First-principles data

r²SCAN gives a (010)-oriented SrLaAuSTe2 surface (Cmcm) (film thickness 7.2 Å) a calculated smallest direct gap of 1.331 eV.
HSEsol predicts that a 2D sheet of Sc2BiSbTe6 (Cm) (layer count 1) has a calculated smallest direct gap of 1.618 eV.
HISS gives Li2Nb2Se3S (P3m1) a calculated smallest direct gap of 1.386 eV and a hole mass (harmonic mean over directions) of 0.570 m_e.
r2SCAN+D3(BJ) predicts that the (11-20) surface of CdS (R3m) (10.3 Å film) has a calculated smallest direct gap of 2.125 eV. Experiment gives bulk CdS (P63mc) a band gap of 2.4 eV (295 K).
GGA-PBEsol gives a (11-20)-oriented MgTiN2 surface (R-3m) (film thickness 4.5 Å) (remark: doubtful: the gap is so narrow that the bands may be crossed or inverted) a calculated smallest direct gap of 0.081 eV.
HSE06+D3(BJ) predicts that a 2D sheet of In3Ga3STe5 (Cm) (thickness of 2 layers) has a calculated smallest direct gap of 1.660 eV.
HSE gives the (100) surface of Li2PtF6 (P42/mnm) (4.6 Å film) a calculated smallest direct gap of 2.706 eV.
SG4 gives a (100)-oriented α-YSF surface (P4/nmm) (film thickness 3.7 Å) a calculated smallest direct gap of 3.366 eV.
HSEsol+SOC predicts that SrCa3Ge2 (Pmc2_1) has a calculated smallest direct gap of 0.789 eV.
HSE predicts that a (010)-oriented MgSe2 surface (C2/m) (film thickness 8.9 Å) has a calculated smallest direct gap of 0.814 eV.
HISS predicts that AgAuS2 (C2/m) has a calculated smallest direct gap of 2.011 eV.
HSE predicts that Ga3NP2 (I-4m2) has a calculated smallest direct gap of 1.106 eV and a median energy of the optical transitions of 5.789 eV.
N12 predicts that a (001)-oriented Na4UO5 surface (I4/m) (film thickness 9.2 Å) has a calculated smallest direct gap of 1.784 eV.
HSEsol gives a (010)-oriented HgZn2Te3 surface (Cc) (film thickness 6.6 Å) a calculated smallest direct gap of 2.067 eV.
HSE gives a (11-20)-oriented Pb3CdSnS5 surface (R3m) (film thickness 6.1 Å) a calculated smallest direct gap of 0.888 eV.
r²SCAN predicts that the (100) surface of CdZn2SSe2 (I-4m2) (4.0 Å film) has a calculated smallest direct gap of 2.482 eV.